TiMn<sub>2</sub>Na<sub>2</sub>S<sub>6</sub> (C2/m) by r2SCAN shifted to the HSE06 gap => refractive index at 589 nm for light polarized at 25° to a 2.40, refractive index n for 589 nm light polarised at 43° to the c axis 2.85, refractive index at 589 nm in a direction 12° from the b axis 3.72
C<sub>18</sub>H<sub>28</sub>Br<sub>2</sub>O<sub>2</sub> (P-1) by r2SCAN+rVV10 shifted to the HSE06 gap => refractive index at 589 nm in a direction 27° from the b axis 1.58, refractive index at 589 nm for light polarized at 46° to a 1.74, refractive index n for 589 nm light polarised at 13° to the c axis 1.84
GaTl<sub>2</sub>NaI<sub>4</sub> (P2/m) by r2SCAN+rVV10 shifted to the HSE06 gap => index of refraction along b at a wavelength of 589 nm 2.58, refractive index at 589 nm for light polarized at 8° to a 2.59, refractive index n for 589 nm light polarised almost normal to the a–b plane 2.63
ZrPaN<sub>3</sub> (C2/m) by r2SCAN shifted to the HSE06 gap => refractive index at 589 nm for light polarized at 7° to a 3.19, refractive index n for 589 nm light polarised almost normal to the a–b plane 3.33, index of refraction along b at a wavelength of 589 nm 3.47
AlTlBr<sub>4</sub> (P2/c) by r2SCAN+rVV10 shifted to the HSE06 gap => refractive index n for 589 nm light polarised at 30° to the c axis 1.91, index of refraction along b at a wavelength of 589 nm 1.94, refractive index at 589 nm for light polarized at 14° to a 1.95
Cu<sub>7</sub>KS<sub>4</sub> (P1) by r2SCAN shifted to the HSE06 gap => refractive index at 589 nm for light polarized at 39° to a 3.20, refractive index at 589 nm in a direction 26° from the b axis 3.22, refractive index n for 589 nm light polarised at 39° to the c axis 3.36
Ba<sub>2</sub>GeS<sub>4</sub> (Ama2) by r2SCAN+rVV10 shifted to the HSE06 gap => refractive index for 589 nm light polarised parallel to the a-axis 2.26, index of refraction along b at a wavelength of 589 nm 2.21, index of refraction for c-polarized light (589 nm) 2.27
Ag<sub>2</sub>NaCs<sub>3</sub>H<sub>6</sub> (P-3m1) by r2SCAN shifted to the HSE06 gap => n(E ⊥ c) at 589 nm 1.89, index of refraction for c-polarized light (589 nm) 1.85
PuBe<sub>2</sub>KCl<sub>8</sub> (R-3) by r2SCAN+rVV10 shifted to the HSE06 gap => n(E ⊥ c) at 589 nm 1.70, index of refraction for c-polarized light (589 nm) 1.71
SrB<sub>4</sub>Se<sub>7</sub> (Pmn2<sub>1</sub>) by r2SCAN shifted to the HSE06 gap => refractive index for 589 nm light polarised parallel to the a-axis 2.76, index of refraction along b at a wavelength of 589 nm 2.71, index of refraction for c-polarized light (589 nm) 2.76
YRaF<sub>5</sub> (C2/c) by r2SCAN shifted to the HSE06 gap => refractive index at 589 nm for light polarized at 31° to a 1.55, refractive index n for 589 nm light polarised at 33° to the c axis 1.56, index of refraction along b at a wavelength of 589 nm 1.57
AgC2N5 (P21/c) by r2SCAN shifted to the HSE06 gap => refractive index n for 589 nm light polarised almost normal to the a–b plane 1.67, index of refraction along b at a wavelength of 589 nm 1.85, refractive index at 589 nm for light polarized at 5° to a 2.23
ZnMg<sub>2</sub>N<sub>2</sub> (C2/m) by r2SCAN shifted to the HSE06 gap => index of refraction along b at a wavelength of 589 nm 2.19, refractive index at 589 nm for light polarized at 26° to a 2.36, refractive index n for 589 nm light polarised at 60° to the c axis 2.57
C<sub>3</sub>H<sub>12</sub>BiCl<sub>3</sub>N<sub>6</sub>S<sub>3</sub> (Cc) by r2SCAN shifted to the HSE06 gap + SOC => refractive index for 589 nm light polarised parallel to the a-axis 2.02, index of refraction along b at a wavelength of 589 nm 2.06, index of refraction for c-polarized light (589 nm) 2.11
InMgBiCl<sub>6</sub> (P-31c) by r2SCAN+rVV10 shifted to the HSE06 gap => n(E ⊥ c) at 589 nm 2.05, index of refraction for c-polarized light (589 nm) 2.03
TlCs<sub>2</sub>I<sub>5</sub> (I4mm) by r2SCAN+rVV10 shifted to the HSE06 gap => n(E ⊥ c) at 589 nm 2.58, index of refraction for c-polarized light (589 nm) 2.55